Simulation summary

Calculations on hydrolysis of Si(OH)3–OSiF3 (a cluster mimicking SiO2) at the Si–O bond promoted by H3PO4(aq) (3 further explicit waters, etchant at 1 mol/L, associative path) with PBE0-D3(BJ)/SMD//B3LYP-D4 (remark: this method missed its lab check; the change with temperature is unreliable) yield a log10 k (Eyring, per bond, k in s⁻¹, 80 °C, 1 M etchant) of -0.4 and a log10 k (Eyring, per bond, k in s⁻¹, 160 °C, 1 M etchant) of -0.1.
Calculations on the SSCl⁺ + Cl dissociation pathway of isolated S2Cl2⁺ (parent molecule: disulfur dichloride) with ωB97M-V//ωB97X-D3(BJ) (remark: not checked against measurements) yield a fragmentation energy at 0 K of 1.94 eV.
With harmonic transition-state theory on optB88-vdW//rev-vdW-DF2, we obtain for the decomposition of the BN adsorbate to B and N adatoms on mixed Al/Sc-terminated Al3Sc(111) (remark: the same calculation in rev-vdW-DF2 missed its lab check on barriers; the surface itself rearranges) a log10 k_f(200 °C) in s⁻¹ of 0.4, a log10 k_f(300 °C) in s⁻¹ of 2.6 and a log10 k_f(400 °C) in s⁻¹ of 4.2.
With r2SCAN+rVV10, we obtain for monoclinic (P21/c) Hf0.5Zr0.5O2 with La on 6.25% of the cation sites, Ti on 3.12% of the cation sites and compensating vacancies on 1.56% of the O sites (stress-free, one quasi-random Zr15Hf14La2TiO63 cell) an average effective coordination number of Ti of 5.2, an average bond length l_av of Ti of 1.966 angstrom, an average effective coordination number of O of 3.3 and an average bond length l_av of O of 2.134 angstrom.
With ωB97M-V//r2SCAN+rVV10, we obtain for the reaction Al(CH3)3(g) → Al(CH3)2* + CH3* (dissociative adsorption; Al(CH3)2 goes to the As atom and CH3 to the In atom) at two bonded surface atoms (bare In and bare As) on bare InAs(110) surface (1.57 nm² cell) (remark: r2SCAN+rVV10 missed its lab check on barriers) an activation barrier from the adsorbed state of 0.42 eV, a ΔE_TS with reactants at infinite separation as reference of -0.79 eV and a reverse activation energy of 0.38 eV.
Calculations on Mo(CO)6 adsorbed on a full inhibitor layer of ethanol (bound by EtOH + OH* → C2H5O* + H2O; 5.4 per nm²), less one molecule per cell, on amorphous Al2O3 with 7.2 OH/nm² (1.11 nm² cell) with ωB97M-V//r2SCAN+rVV10 (remark: not checked against measurements; one patch of a glass that a learned potential made; the slab has a lower form) yield an E_ads of the molecule (negative = bound) of -0.81 eV.
With optB88-vdW//r2SCAN+rVV10, we obtain for the reaction Ru(tmm)(CO)3 → Ru(tmm)(CO)2* + CO* (Ru(tmm)(CO)3 = tricarbonyl(trimethylenemethane)ruthenium) at a full inhibitor layer of benzenethiol (bound by PhSH → C6H5S* + ½ H2; 2.8 per nm²) on bare TiN(100) (1.78 nm² cell) (remark: not checked against measurements; a higher saddle may lie on the way; from a constrained structure, not a true saddle; other bonds change too) a ΔE‡ relative to the separated reactants of 0.55 eV and a change in transition-state energy on inhibition, inhibited minus uninhibited, most favourable site on each surface of 1.12 eV.
Calculations on an In atom (bonded to 6 O; 3.59 Å from the defect) at an O vacancy holding two H (charge +2; as one H on metal and a hydroxyl; the missing O was bonded to 1 In and 2 Ga; nearest metals Ga at 2.0 Å, In at 2.0 Å, Ga at 2.5 Å, Zn at 3.5 Å and Ga at 3.5 Å) in a-InGaZnO (In:Ga:Zn = 2:3:1) with LAK on r2SCAN geometries (remark: such values missed their lab check, which had only other elements; a learned potential made the glass; the sign means little, as η is near 1) yield a ¹¹⁵In NQCC (C_Q) of -107 MHz.
With HSE06, we obtain for H_i-V_Si in 4H-CSi [P63mc] (4H polytype, charge 0, spin 3/2, on the hexagonal site of Si, about C3v symmetry, nucleus: Si with 4 C at 1.88 to 1.89 Å, 4.61 Å from the atom with the most spin, mean of 3 alike) (remark: a state with opposed spins is lower; not HSE06's ground state; the isotropic part lacks core polarization) an isotropic part of the ²⁹Si hyperfine tensor of -1.84 MHz and a b(²⁹Si) (A∥ = a + 2b) of -0.45 MHz.
Calculations on the reaction Hf-O + NH3 → Hf-NH2 + H-O of one molecule with one Hf-O bond in amorphous HfO2 network (at one 2.04 Å bond picked as typical, with the attacked Hf bonded to 6 O, and the leaving O to 3 Hf at angles of 103° and 140° to the bond) with r2SCAN on r2SCAN+rVV10 geometries (remark: barely checked against measurements; a learned potential made the glass; other bonds change too; probably about 0.2 eV too low, to judge by coupled cluster on molecules; the search is unsure in glasses with a metal; the attacked bond doesn't fully break; counted from a lower form of the glass) yield an E(TS) − E(free molecule) − E(empty glass) of 3.07 eV.
With rev-vdW-DF2, we obtain for an anti-aligned HfSe2 bilayer in the AbC AcB registry (at +2% biaxial strain, sites lettered from the bottom, anions in capitals) (remark: not checked against measurements; sensitive to the choice of valence shells) a vertical separation between the closest atomic planes of neighboring layers of 3.119 angstrom.
With r2SCAN+rVV10//rev-vdW-DF2, we obtain for the carbon-depositing step CNH* → NH* + C* on the (0001) face of cobalt (remark: the same calculation in rev-vdW-DF2 missed its lab check) an activation energy (E_a) relative to the adsorbed reactant state of 1.30 eV.